First-principles data

formula  symmetry  case  method  remark  result
AlSb  F-43m  Co on Al's site, charge -1, 3 unpaired electrons, no free-carrier scattering, 1e20 defects/cm³  PBEsol (partly with r2SCAN force constants) + T-matrix and Boltzmann transport  the same calculation in r2SCAN missed its lab check on dopants that give free carriers; leaves out scattering by the defect's spin or reorientation  mean phonon-defect scattering rate from the mass change alone (0.5 THz) 0.0060 ns⁻¹; mean phonon-defect scattering rate from the mass change alone (1 THz) 0.15 ns⁻¹; mean phonon-defect scattering rate from the mass change alone (1.5 THz) 2.8 ns⁻¹; mean phonon-defect scattering rate from the mass change alone (2 THz) 5.4 ns⁻¹; mean phonon-defect scattering rate from the mass change alone (3 THz) 1.4 ns⁻¹
wurtzite zinc(II) oxide  -  Mn_{Zn}, charge state +1, 4 unpaired electrons, free-carrier scattering neglected, defect concentration 1 × 10²⁰ cm⁻³  HSE06 (partly with r2SCAN force constants) + T-matrix and Boltzmann transport  the same calculation in r2SCAN missed its lab check on dopants that give free carriers; leaves out scattering by the defect's spin or reorientation; from a small supercell, whose images affect the defect strongly  mean phonon-defect scattering rate from the mass change alone (1.5 THz) 0.021 ns⁻¹; mean phonon-defect scattering rate from the mass change alone (2 THz) 0.073 ns⁻¹; mean phonon-defect scattering rate from the mass change alone (3 THz) 0.89 ns⁻¹; mean phonon-defect scattering rate from the mass change alone (4 THz) 2.1 ns⁻¹
rhombohedral ZnInGaO4 (indium gallium zinc oxide)  R3m  P_{O}, ordered model, off-center P at the O site with 3 Ga and 1 Zn neighbors, q = +1, defect density 1e20 cm⁻³, without phonon-carrier scattering  PBEsol (partly with r2SCAN force constants) + T-matrix and Boltzmann transport  the same calculation in r2SCAN missed its lab check on dopants that give free carriers; the real, disordered material conducts heat much less well  mean phonon-defect scattering rate from the mass change alone (1.5 THz) 0.026 ns⁻¹
baddeleyite-type hafnia  -  Se_{O}, threefold-coordinated O site, neutral charge state, Se relaxed off-site, defect concentration 1 × 10²⁰ cm⁻³  r2SCAN + T-matrix and Boltzmann transport  this method missed its lab check; the host's anharmonic force constants fit less well than usual  mean phonon-defect scattering rate from the mass change alone (1.5 THz) 0.21 ns⁻¹; mean phonon-defect scattering rate from the mass change alone (2 THz) 0.88 ns⁻¹; mean phonon-defect scattering rate from the mass change alone (3 THz) 21 ns⁻¹; mean phonon-defect scattering rate from the mass change alone (4 THz) 14 ns⁻¹; mean phonon-defect scattering rate from the mass change alone (6 THz) 29 ns⁻¹; mean phonon-defect scattering rate from the mass change alone (8 THz) 43 ns⁻¹